Q: What does r²SCAN give for a neutral native Sc interstitial in Ga2NiSc6 [P-62m] (27-atom simulation cell) (remark: doubtful: a missing or small moment may come from starting with too little spin, or none)?
A: The density of states within about 0.4 eV of the Fermi level is 0.935 states/eV per atom, the spin polarisation near the Fermi level is 4.22 %, the net spin moment of the cell is 0.822 μB and the largest spin moment on one atom is 0.348 μB.

Task: estimate the HISS+SOC result for IrGe(100) [Pnma] (slab thickness = 13.9 Å) (remark: doubtful: it includes the strain energy of another functional's geometry).
Answer: surface energy 2.42 J/m2

Task: estimate the HSE06 result for a (001)-cut slab of Au3Pd4 (roughly 10 Å in thickness, a {110} face of the cubic parent, outermost palladium substituted with silver).
Answer: density of states within about 0.2 eV of the Fermi level 0.284 states/eV per atom

Task: estimate the HSE06 result for Zr4HfC4N(001) [I4/mmm] (slab thickness = 11.6 Å) (remark: doubtful: it includes the strain energy of another functional's geometry).
Answer: surface energy 1.86 J/m2

Task: estimate the MACE-MPA-0 (machine-learned potential) result for Zn substituting for Pt in Ru3PtPd2Si3 [Pm] (1 in 4) (remark: doubtful: it relaxed to a cell whose proportions differ from the given one's by over 8%).
Answer: substitution energy 0.74 eV

Q: What does MACE-MPA-0 (machine-learned potential) give for a neutral vacancy on the Ca sublattice in LuCa2SbO6 [R-3] (relative to the pure elements, supercell of 40 atoms)?
A: The formation energy is 7.60 eV.

Q: What does MS0 give for IrMgGe(10-10) [P-62m] (slab thickness = 22.8 Å) (remark: doubtful: it includes the strain energy of another functional's geometry)?
A: The surface energy is 1.82 J/m2.

Q: What does LDA give for a Cl substitutional on Se (site 4 of 6) in a sheet of WZrPdSe6 (site fraction 1/18) (remark: doubtful: it includes the strain energy of another functional's geometry)?
A: The substitution energy is -0.47 eV.

Q: What does r²SCAN give for CaRbCO3F(11-20) [P-6m2] (slab thickness = 12.8 Å)?
A: The electron affinity is 1.18 eV.

Task: estimate the r²SCAN result for Hf2SrBa3Se8 [Pm].
Answer: volume 33.2 Å³/atom

Q: What does rev-vdW-DF2 give for Hg4SeS3 [Pm]?
A: The mean electron effective mass is 0.40 m_e.

Q: What does HISS give for CuAuBa2(110) [Amm2] (slab thickness = 9.7 Å)?
A: The theoretical band gap is 0.00 eV.